Simulation summary

GGA-PBEsol predicts that Co3Pd2 [No. 156] has an electronic density of states near the Fermi level (within about 0.4 eV) of 0.998 states/eV per atom, an electron spin polarization in an energy window around EF of -60.42 % and a largest local magnetic moment (spin contribution) of 1.941 μB. r2SCAN meta-GGA predicts that a Ni_{Co} center in Sc3CoIn [No. 194] (on 1 of 6 sublattice sites) has an electronic density of states near the Fermi level (within about 0.4 eV) of 0.773 states/eV per atom. optB88-vdW predicts that a neutral Si interstitial in BaMg2PtSi [I4mm] (25-atom cell) (remark: doubtful: the average over energy may be far from the value at the Fermi level itself, and can even change the other way) has an electronic density of states near the Fermi level (within about 0.4 eV) of 0.410 states/eV per atom. DFT-LDA predicts that Ca2Zn3Al [P63/mmc] has an electronic density of states near the Fermi level (within about 0.4 eV) of 0.418 states/eV per atom. r2SCAN meta-GGA gives a V_{Ir}⁰ center (site 2 of 3) in Sc6Ir5Pt [No. 65] (36-site supercell) (remark: doubtful) an electronic density of states near the Fermi level (within about 0.4 eV) of 0.368 states/eV per atom. r2SCAN meta-GGA predicts that Co4PtNi [Pmm2] has an electronic density of states near the Fermi level (within about 0.4 eV) of 0.896 states/eV per atom, an electron spin polarization in an energy window around EF of -67.82 % and a largest local magnetic moment (spin contribution) of 1.959 μB. HSE06 hybrid DFT predicts that MgTiZn2 [No. 123] has an electronic density of states near the Fermi level (within about 0.4 eV) of 0.411 states/eV per atom. HSE06 hybrid DFT gives a Cu_{Co}⁰ center in CuCo2Te4 [No. 141] (28-site supercell) an electronic density of states near the Fermi level (within about 0.4 eV) of 0.292 states/eV per atom. v2-sregTM gives TaAu4 [No. 12] an electronic density of states near the Fermi level (within about 0.4 eV) of 0.655 states/eV per atom. TM predicts that ScCoAl5 [No. 123] has an electronic density of states near the Fermi level (within about 0.4 eV) of 0.333 states/eV per atom. optB88-vdW predicts that purple plague (AuAl2) has an electronic density of states near the Fermi level (within about 0.4 eV) of 0.305 states/eV per atom. GGA-PBEsol gives a Ni_{i}⁰ center in CaNiCu4 [No. 187] (36-site supercell) an electronic density of states near the Fermi level (within about 0.4 eV) of 0.406 states/eV per atom.